Simulation summary

With HSE06, we obtain for Al7 Cd1 In6 Mg2 Sr4 (Amm2) (middle one of the dopant pairs) a mean density of states in a window of roughly ±0.4 eV centred on E_F of 0.227 states/eV per atom.
With LDA, we obtain for Ir8Ag5Rh (Amm2) a mean density of states in a window of roughly ±0.4 eV centred on E_F of 0.921 states/eV per atom.
Calculations on NiAs-type aluminum monophosphide (P6_3/mmc) with HSE06 yield a mean density of states in a window of roughly ±0.4 eV centred on E_F of 0.112 states/eV per atom.
With PBEsol, we obtain for Cu1 Ir1 O3 (C2/m) a mean density of states in a window of roughly ±0.4 eV centred on E_F of 0.634 states/eV per atom.
Calculations on a neutral missing Zn atom (VZn) in Ni6 Ru1 Zn1 (P4/mmm) (periodic cell with 32 atoms) with r2SCAN yield a mean density of states in a window of roughly ±0.4 eV centred on E_F of 0.791 states/eV per atom, a spin polarization around the Fermi energy of -33.71 %, a total magnetic moment per cell of 21.95 μ_B and a largest single-site spin moment (m_max) of 1.641 μ_B.
With r2SCAN, we obtain for MgGdIn (P-62m) (remark: doubtful: the average over energy may be far from the value at the Fermi level itself, and can even change the other way) a mean density of states in a window of roughly ±0.4 eV centred on E_F of 0.339 states/eV per atom and a spin polarization around the Fermi energy of 20.89 %.
Calculations on A15 V3Si (Pm-3n) with optB88-vdW yield a mean density of states in a window of roughly ±0.4 eV centred on E_F of 1.289 states/eV per atom.
Calculations on Mg3 Ni8 Y1 (R3m) with HISS yield a mean density of states in a window of roughly ±0.4 eV centred on E_F of 0.521 states/eV per atom.
Calculations on YLu2Ni3In3 (Amm2) with PBEsol yield a mean density of states in a window of roughly ±0.4 eV centred on E_F of 0.672 states/eV per atom and an YNiIn–LuNiIn mixing energy (P-62m endmembers as reference) of 1.378 meV per atom.
With AM05, we obtain for C on the N site (C_N) (next to 3 V and 3 Zr) in N3 Ti1 V1 Zr1 (P3m1) (doped with 16.7% carbon) a mean density of states in a window of roughly ±0.4 eV centred on E_F of 0.480 states/eV per atom.
Calculations on Co8 Nb1 Ta3 (P-4m2) with MS-B86bl yield a mean density of states in a window of roughly ±0.4 eV centred on E_F of 1.112 states/eV per atom, a spin polarization around the Fermi energy of 3.77 % and a largest single-site spin moment (m_max) of 1.315 μ_B.
With HISS, we obtain for Ge on the Ga site (GeGa) in Ga1 Se4 Ta4 Te4 (F-43m) (sublattice concentration 1/4) a mean density of states in a window of roughly ±0.4 eV centred on E_F of 0.496 states/eV per atom.
Calculations on Ir on the Al site (IrAl) in beta-cobalt monoaluminide (sublattice concentration 1/16) with HSE06 yield a mean density of states in a window of roughly ±0.4 eV centred on E_F of 0.278 states/eV per atom.
Calculations on Ag2 In1 (P-6m2) with OFR2 (remark: doubtful) yield a mean density of states in a window of roughly ±0.4 eV centred on E_F of 0.258 states/eV per atom.
Calculations on Br substituting for P in La4GePTe2 (P2/m) (1 in 4) with SG4 yield a mean density of states in a window of roughly ±0.4 eV centred on E_F of 0.400 states/eV per atom.
With HSE06, we obtain for P substituting for Si (site 10 of 11) in Sn3Si11C2 (P3m1) (9.09% P) a mean density of states in a window of roughly ±0.4 eV centred on E_F of 0.148 states/eV per atom.
Calculations on a neutral Ti-on-Ni antisite in TiNiC (P-62m) (27-atom cell) with HLE17 (remark: doubtful: the average over energy may be far from the value at the Fermi level itself, and can even change the other way) yield a mean density of states in a window of roughly ±0.4 eV centred on E_F of 0.521 states/eV per atom.
Calculations on Pt on the Au site (PtAu) (site 1 of 2) in Au4 Ba8 Rh1 (R-3m) (sublattice concentration 1/8) with r2SCAN yield a mean density of states in a window of roughly ±0.4 eV centred on E_F of 0.708 states/eV per atom.
With PBEsol, we obtain for Ba2 Cu1 H6 (I4/mmm) (remark: doubtful: it relaxed to a cell whose proportions differ from the given one's by over 8%) a mean density of states in a window of roughly ±0.4 eV centred on E_F of 0.138 states/eV per atom.
With HSE06, we obtain for Lu on the Cd site (LuCd) in rock-salt cadmium monoxide (doped with 25% lutetium) a mean density of states in a window of roughly ±0.4 eV centred on E_F of 0.083 states/eV per atom.
With PBEsol, we obtain for a neutral missing In atom (VIn) in In1 Mg4 Pd3 (P4/mmm) (periodic cell with 32 atoms) a mean density of states in a window of roughly ±0.4 eV centred on E_F of 0.344 states/eV per atom.
Calculations on Ge on the As site (GeAs) (next to 1 Al and 3 Ga) in Al2 As1 Ga2 N3 (P1) (sublattice concentration 1/4) with HSE06 yield a mean density of states in a window of roughly ±0.4 eV centred on E_F of 0.037 states/eV per atom.
With r2SCAN, we obtain for C2 In1 V5 (Immm) a mean density of states in a window of roughly ±0.4 eV centred on E_F of 0.586 states/eV per atom, a Hill-averaged shear modulus G_H of 104.2 GPa, a modulus of elasticity (Hill average) of 268.7 GPa, a Voigt-Reuss-Hill Poisson ratio ν_VRH of 0.290, a polycrystalline P-wave velocity of 7.196 km s⁻¹ and a transverse wave speed c_T in a polycrystalline solid of 3.915 km s⁻¹.
Calculations on TiAl3-type VPd3 with r2SCAN yield a mean density of states in a window of roughly ±0.4 eV centred on E_F of 0.905 states/eV per atom, a spin polarization around the Fermi energy of 36.58 % and a largest single-site spin moment (m_max) of 1.472 μ_B.